Computed values

According to HSE06, BiK₂RbCl₆ (R3) has a calculated E_gap of 5.22 eV.